[rev-vdW-DF2] SiH3SiHSiH3 on the N(CH3)2-modified TaSi2(10-12) slab (silicon termination, initial N(CH3)2 surface density 3.9 per nm²), surface cell area 1.53 nm² (remark: the layer rearranges into a higher form than its reference, and a lower one may exist; an adsorbed state may be short-lived): closest Si(ads)–Ta(surf) contact = 2.63 Å, nearest-neighbor distance from adsorbate Si to surface Si = 2.43 Å, closest H(ads)–Ta(surf) contact = 1.89 Å, longest Si-H bond length in the adsorbate = 1.70 Å, longest Si–Si bond in the adsorbed species = 2.55 Å